Simulation summary

r²SCAN+rVV10 predicts that orthorhombic NH₄PbBr₃ [Pnma, No. 62] has a separation between the STH level and the top of the valence band of 1.04 eV and a self-trapping energy of the hole polaron of 0.371 eV.

r2SCAN predicts that Tm3Ga5O12 [Ia-3d] has a separation between the STH level and the top of the valence band of 2.12 eV and a self-trapping energy of the hole polaron of 0.607 eV.

r2SCAN gives Ba2Si3O8 [P21] a separation between the STH level and the top of the valence band of 2.63 eV and a self-trapping energy of the hole polaron of 1.182 eV.

r2SCAN predicts that monoclinic sodium zinc orthosilicate [Pc, No. 7] has a separation between the STH level and the top of the valence band of 1.75 eV and a self-trapping energy of the hole polaron of 0.59 eV.

r2SCAN gives α-lanthanum metaborate a separation between the STH level and the top of the valence band of 1.98 eV, a self-trapping energy of the hole polaron of 0.64 eV and a depth of the self-trapped hole level on O of 1.98 eV.

r²SCAN+rVV10 gives triclinic SnTlS₃ [P1̄, No. 2] a separation between the STH level and the top of the valence band of 0.90 eV and a self-trapping energy of the hole polaron of 0.334 eV.

r2SCAN gives ZrGe2O6 [P-31m] a separation between the STH level and the top of the valence band of 1.99 eV and a self-trapping energy of the hole polaron of 0.737 eV.

r2SCAN predicts that monoclinic Ti₃Ca₂O₈ [C2/m, No. 12] has a separation between the STH level and the top of the valence band of 2.05 eV and a self-trapping energy of the hole polaron of 0.711 eV.

r2SCAN predicts that orthorhombic TiY₂O₅ [Pnma, No. 62] has a separation between the STH level and the top of the valence band of 1.84 eV and a self-trapping energy of the hole polaron of 0.649 eV.

r2SCAN gives Mg4Nb2O9 [P-3c1] a separation between the STH level and the top of the valence band of 2.19 eV, a self-trapping energy of the hole polaron of 0.83 eV and a depth of the self-trapped hole level on O of 2.19 eV.

r2SCAN predicts that hexagonal Nb₂Ba₄O₉ [P6₃/m, No. 176] has a separation between the STH level and the top of the valence band of 2.45 eV and a self-trapping energy of the hole polaron of 0.913 eV.

r2SCAN predicts that monoclinic WPb₂O₅ [C2/m, No. 12] has a separation between the STH level and the top of the valence band of 1.11 eV and a self-trapping energy of the hole polaron of 0.36 eV.

r2SCAN gives trigonal AlGaAg₂O₄ [P3̄m1, No. 164] a separation between the STH level and the top of the valence band of 0.39 eV and a self-trapping energy of the hole polaron of 0.08 eV.